[DFT (r2SCAN)] amorphous InGaZnO4 (a-InGaZnO4), O atom (bonded to 1 In, 1 Ga and 1 Zn; 3.10 Å from the defect) at an O vacancy holding one H (charge +1; as H on metal; the missing O was bonded to 1 Ga and 2 Zn; nearest metals Zn at 1.8 Å, Zn at 2.6 Å, Ga at 3.5 Å, Zn at 3.6 Å and Zn at 3.6 Å) (remark: such values missed their lab check; a learned potential made the glass; includes a lasting rearrangement of the glass): NQCC C_Q for ¹⁷O = 4.74 MHz, quadrupole asymmetry parameter η = 0.64